| Compound | System | Method | Remark | Isotropic ²⁹Si hyperfine parameter A_iso [MHz] | Silicon-29 dipolar hyperfine coupling constant (A∥ − A_iso)/2 [MHz] |
|---|---|---|---|---|---|
| silicon | Sn_Si-Fᵢ associate, charge 0, spin 1/2, about Cs symmetry, nucleus: Si with 4 Si at 2.33 to 2.36 Å, 5.44 Å from the atom with the most spin | r²SCAN on HSE06 geometries | this charge is never the stable one; probably depends on the cell's size; the isotropic part lacks core polarization | -32.1 | -1.49 |